DFT-HSE06 predicts that interstitial H in Ca2AuSb (Fm-3m) has a transition level (-/+) above E_v of 0.16 eV and a transition level (-/+) below E_c of 0.20 eV.